Computed values

Ir5Co3 (P4/mmm) was studied in SevenNet-l3i5 (machine-learned potential), where its C44 equals 209.3 GPa, its Voigt-Reuss-Hill Poisson ratio ν_VRH equals 0.307, its isotropic aggregate V_P equals 4.916 km s⁻¹, its speed of sound (shear waves, polycrystal) equals 2.592 km s⁻¹ and its Debye temperature (elastic) equals 365.1 K.